DFT results

## Ti5Si3 in P63/mcm, H migration by the interstitial mechanism, at the highest saddle for diffusion along [001], H next to 3 Ti
DFT (r2SCAN) results
lower vibrational energy ħω of H perpendicular to the migration path (host atoms fixed): 178 meV
energy ħω of the higher of the two H modes transverse to the diffusion path (frozen lattice): 178 meV

## tetragonal N2 Ta1 Ti1 in I4_1/amd, H at a vacancy trap on the Ta sublattice, 1 N adjacent to H, one Ti atom relocated from its regular position to one of the Ta sites
DFT (r2SCAN) results
remark: the real crystal is probably full of vacancies, unlike this ideal one
lowest of the three local vibrational mode energies of H (host atoms fixed): 98 meV
H vibrational energy ħω (middle of three modes, frozen host lattice): 100 meV
highest H vibrational frequency ħω in the rigid-lattice approximation: 402 meV